## NbHf₂CN₂ (No. 107), Zr_Hf (next to 4 C and 2 N), 1 in 10
optB88-vdW results
remark: doubtful: it includes the strain energy of another functional's geometry
energy of substitution: 0.13 eV

## CuPN₂ (No. 122), Pt_Cu, 1 in 8
N12 results
remark: doubtful: it includes the strain energy of another functional's geometry
energy of substitution: 2.79 eV